DFT results

According to HSE06, BiTeS2O [P4/nmm] has a mean density of states in a window of roughly ±0.4 eV centred on EF of 0.139 states/eV per atom.